Calculated properties

BiAu5 (Cmmm)
functional: DFT-r2SCAN
formation enthalpy: 0.09 eV/atom

PtMn2Br8 (C2/m)
functional: r2SCAN+U+rVV10
formation enthalpy: -0.75 eV/atom

In2Au2Ba (Pnma)
functional: DFT-r2SCAN
formation enthalpy: -0.66 eV/atom

Sc2Mn5B4 (Fmmm)
functional: DFT-r2SCAN
formation enthalpy: -0.32 eV/atom

AgFr2Br4 (I4/mmm)
functional: r2SCAN+rVV10
formation enthalpy: -1.31 eV/atom

AlNiLa4 (P21/m)
functional: DFT-r2SCAN
formation enthalpy: -0.22 eV/atom

Pt2Ti5C3 (R-3m)
functional: DFT-r2SCAN
formation enthalpy: -0.94 eV/atom

C14H15Cl2HgN3 (P-1)
functional: r2SCAN+rVV10
formation enthalpy: -0.10 eV/atom

Ga3Ru4Mo (I4/mmm)
functional: DFT-r2SCAN
formation enthalpy: -0.34 eV/atom

Rh2CeSi2 (I4/mmm)
functional: DFT-r2SCAN
formation enthalpy: -1.13 eV/atom

AsP2BrO8 (C2/m)
functional: DFT-r2SCAN
formation enthalpy: -1.58 eV/atom

PdHo2Ge6 (Amm2)
functional: DFT-r2SCAN
formation enthalpy: -0.52 eV/atom